Computed values

When I on the Se site (I_Se) in rock-salt PbSe in Fm-3m, #225 (each chemical potential set to the energy per atom of the pure element) is calculated with r2SCAN+rVV10 with HSE06 band edges (remark: not checked against measurements), the formation energy with Fermi level in mid gap is 0.31 eV and the most stable charge with Fermi level in mid gap is 1 e.
We ran r2SCAN+rVV10//rev-vdW-DF2 on Al(C2H5)2* + CuCl* -> Al(C2H5)2Cl* + Cu* on Al/Cu-terminated θ CuAl2 (101) (remark: the same calculation in rev-vdW-DF2 missed its lab check; the saddle is only one stage's, and another may be higher; DFT didn't follow the whole path) and found that its activation barrier from the separately adsorbed reactants is 0.01 eV.
When a Zn atom (bonded to 4 O; 2.36 Å from the defect) at an O vacancy holding one H (charge -1; as H on metal; the missing O was bonded to 2 In and 2 Zn; nearest metals Zn at 1.9 Å, In at 2.1 Å, Zn at 2.4 Å, In at 2.5 Å and Zn at 2.9 Å) in indium zinc oxide (amorphous, 1 In per 2 Zn) is calculated with HSE06 on r2SCAN geometries (remark: such values missed their lab check; a learned potential made the glass; it may ionize in a larger cell; metals trap two of the electrons, and in HSE06 such forms are almost never as stable as charge +1; includes a lasting rearrangement of the glass), the quadrupole coupling C_Q of ⁶⁷Zn is 40.0 MHz.
We ran ωB97M-V/C-PCM//B3LYP-D4 on the aqueous cleavage of the Si-N bond of Si(NH2)3-N(SiH3)2 (a cluster model of silicon nitride) by H3PO4 with H3O⁺ (3 further explicit waters, etchant at 1 mol/L, its parts already together, associative path) (remark: this method missed its lab check) and found that its Gibbs energy of the reactant complex relative to the separated reactants (25 °C) is -22.0 kJ/mol, its Gibbs energy of the first transition state relative to the separated reactants (Si-O forms, 25 °C) is -2.5 kJ/mol, its Gibbs energy of the first intermediate relative to the separated reactants (adduct, 25 °C) is -85.1 kJ/mol, its Gibbs energy of the second intermediate relative to the separated reactants (adduct, 25 °C) is -56.1 kJ/mol, its Gibbs energy of the third transition state relative to the separated reactants (Si-O forms, 25 °C) is -51.1 kJ/mol and its Gibbs energy of the third intermediate relative to the separated reactants (adduct, 25 °C) is -89.0 kJ/mol.